Calculated properties

ordered Ga0.125Al0.875N (Cm, no. 8), gadolinium at the aluminum position, ordered compound, not a random alloy, Wyckoff site 2a, 4 × N at d_avg = 1.90 Å / DD-RSH-CAM / distance from the Gd atom to its nearest neighbour, N (charge +1): 2.17 Å / displacement of the Gd atom from the lattice site (charge +1): 0.15 Å / distance from the Gd atom to its nearest neighbour, N (charge 0): 2.19 Å / displacement of the Gd atom from the lattice site (charge 0): 0.05 Å